At the rev-vdW-DF2 level, the reaction cyclo[CCCHCHCHCH]* → CCHCHCHCHC* on Si/Ti-terminated C54-TiSi2(131) (axes a < b < c) (remark: a much lower path may exist) shows a C-C distance in the transition state (breaking bond) of 2.00 Å, a magnitude of the transition state's imaginary frequency (rigid slab) of 301 cm-1, a net Bader charge on the adsorbate in the transition state of -2.17 e and a zero-point correction to the forward barrier of -0.14 eV. According to rev-vdW-DF2, the surface reaction CHCHCH(a) → C$_{2}$H$_{2}$(a) + CH(a) on NiSi(010) terminated by both Ni and Si atoms (cell with b < a < c) (remark: the barrier may be too low, as DFT didn't follow the whole path) has a C-C distance in the transition state (breaking bond) of 2.10 Å, a magnitude of the transition state's imaginary frequency (rigid slab) of 255 cm-1, a net Bader charge on the adsorbate in the transition state of -2.23 e and a zero-point correction to the forward barrier of -0.07 eV.